We ran HSE06 (partly with r2SCAN force constants) + T-matrix and Boltzmann transport on Moᵢ in cubic BN (neutral, 1e20 defects/cm³, 300 K, relaxation-time approximation) (remark: the same calculation in r2SCAN missed its lab check; from a small supercell, whose images affect the defect strongly) and found that its frequency at which the cumulative κL reaches 50% of its total is 8.6 THz and its cutoff phonon mean free path for 50% accumulation of κ_lat is 47 nm.